First-principles data

## Rb2LiCoH6 (P-3m1), at 300 K
r2SCAN meta-GGA results
percentage contribution of four-phonon processes to the scattering of heat-carrying phonons: 7
tunnelling contribution as a percentage of thermal conductivity: 3

## LiMn3(HSeO3)6(SeO3)2 (R-3, rhombohedral), absolute temperature 300 K
r2SCAN+U results
percentage contribution of four-phonon processes to the scattering of heat-carrying phonons: 7
tunnelling contribution as a percentage of thermal conductivity: 31

## NiC2N4H2 (Pnnm), at 300 K
r2SCAN meta-GGA results
percentage contribution of four-phonon processes to the scattering of heat-carrying phonons: 8
tunnelling contribution as a percentage of thermal conductivity: 4

## NiCr3(SO4)6 (R3, rhombohedral), absolute temperature 300 K
r2SCAN+U results
percentage contribution of four-phonon processes to the scattering of heat-carrying phonons: 17
tunnelling contribution as a percentage of thermal conductivity: 33

## Rh2(SO4)3 (R-3, rhombohedral), absolute temperature 600 K
r2SCAN meta-GGA results
percentage contribution of four-phonon processes to the scattering of heat-carrying phonons: 29
tunnelling contribution as a percentage of thermal conductivity: 42

## Zn4B6O12Se (I-43m, cubic), absolute temperature 600 K
r2SCAN meta-GGA results
percentage contribution of four-phonon processes to the scattering of heat-carrying phonons: 9
tunnelling contribution as a percentage of thermal conductivity: 9

## quadruple perovskite LaMn3Cr4O12, absolute temperature 300 K
r2SCAN+U results
percentage contribution of four-phonon processes to the scattering of heat-carrying phonons: 4
tunnelling contribution as a percentage of thermal conductivity: 2

## Yb3Ga5O12 (Ia-3d), at 600 K
r2SCAN meta-GGA results
percentage contribution of four-phonon processes to the scattering of heat-carrying phonons: 6
tunnelling contribution as a percentage of thermal conductivity: 28

## V2Te2O7F2 (P-1, triclinic), absolute temperature 300 K
r2SCAN+U+rVV10 results
percentage contribution of four-phonon processes to the scattering of heat-carrying phonons: 17
tunnelling contribution as a percentage of thermal conductivity: 13

## Ba2BiScO6 (Fm-3m, cubic), absolute temperature 300 K
r2SCAN meta-GGA results
percentage contribution of four-phonon processes to the scattering of heat-carrying phonons: 22
tunnelling contribution as a percentage of thermal conductivity: 10

## dolomite-type SrMg(CO3)2, absolute temperature 300 K
r2SCAN meta-GGA results
percentage contribution of four-phonon processes to the scattering of heat-carrying phonons: 16
tunnelling contribution as a percentage of thermal conductivity: 13

## Zn4B6O12Te (I-43m, cubic), absolute temperature 300 K
r2SCAN meta-GGA results
percentage contribution of four-phonon processes to the scattering of heat-carrying phonons: 4
tunnelling contribution as a percentage of thermal conductivity: 3

## La3Au3Sb4 (I-43d, cubic), absolute temperature 600 K
r2SCAN+rVV10 results
percentage contribution of four-phonon processes to the scattering of heat-carrying phonons: 8

## (H3O)2KAlF6 (Pa-3), at 300 K
r2SCAN meta-GGA results
percentage contribution of four-phonon processes to the scattering of heat-carrying phonons: 11

## Er(OH)2Cl (P2_1/m, monoclinic), absolute temperature 300 K
r2SCAN+rVV10 results
percentage contribution of four-phonon processes to the scattering of heat-carrying phonons: 8
tunnelling contribution as a percentage of thermal conductivity: 4

## Ba3Co(CN)3 (P6_3/m, hexagonal), absolute temperature 300 K
r2SCAN meta-GGA results
percentage contribution of four-phonon processes to the scattering of heat-carrying phonons: 10
tunnelling contribution as a percentage of thermal conductivity: 4

## BaGaGeH (P3m1), at 600 K
r2SCAN meta-GGA results
percentage contribution of four-phonon processes to the scattering of heat-carrying phonons: 18

## Ba2(CN2)Cl2 (C2/m), at 300 K
r2SCAN+rVV10 results
percentage contribution of four-phonon processes to the scattering of heat-carrying phonons: 10
tunnelling contribution as a percentage of thermal conductivity: 3

## RbBaPO4 (Pnma, orthorhombic), absolute temperature 300 K
r2SCAN meta-GGA results
percentage contribution of four-phonon processes to the scattering of heat-carrying phonons: 8
tunnelling contribution as a percentage of thermal conductivity: 17

## Mn2Ru(CN)6 (P-31m, trigonal), absolute temperature 300 K
r2SCAN meta-GGA results
percentage contribution of four-phonon processes to the scattering of heat-carrying phonons: 10
tunnelling contribution as a percentage of thermal conductivity: 8

## CaVP4O12 (C2/c, monoclinic), absolute temperature 300 K
r2SCAN+U results
percentage contribution of four-phonon processes to the scattering of heat-carrying phonons: 22
tunnelling contribution as a percentage of thermal conductivity: 23

## BaAl2O4 (Ama2, orthorhombic), absolute temperature 300 K
r2SCAN meta-GGA results
percentage contribution of four-phonon processes to the scattering of heat-carrying phonons: 7
tunnelling contribution as a percentage of thermal conductivity: 31

## Li2Sn(OH)6 (P2_1/c, monoclinic), absolute temperature 300 K
r2SCAN meta-GGA results
percentage contribution of four-phonon processes to the scattering of heat-carrying phonons: 8
tunnelling contribution as a percentage of thermal conductivity: 8

## K2B12H12 (Fm-3, cubic), absolute temperature 600 K
r2SCAN meta-GGA results
percentage contribution of four-phonon processes to the scattering of heat-carrying phonons: 38
tunnelling contribution as a percentage of thermal conductivity: 51